Computed values

Within DFT-PBEsol, tetragonal CaPd2SiP (I4mm, no. 107) is found to have a bulk modulus of 124 GPa.
Within DFT-PBEsol, tetragonal Fe2CoB2 (P4/mbm, no. 127) is found to have a bulk modulus of 270 GPa.
Within DFT-PBEsol, cubic NaNbRhIn (F-43m, no. 216) is found to have a bulk modulus of 133 GPa.
Within DFT-PBEsol, rhombohedral BaLa2Pt (R-3m, no. 166) is found to have a bulk modulus of 20 GPa.
Within DFT-r2SCAN, Ti2PtGe2 (P4/mbm) is found to have a bulk modulus of 162 GPa.
monoclinic Zr6C4NO (C2/m, no. 12) was studied in DFT-r2SCAN, where its bulk modulus equals 230 GPa.
Within PET-OMAD-S (machine-learned potential), cubic Rh4InSe8 (F-43m, no. 216) is found to have a bulk modulus of 60 GPa.
orthorhombic ordered AlAs0.6Sb0.4 (Imm2, no. 44) was studied in DFT-PBEsol, where its bulk modulus equals 63 GPa.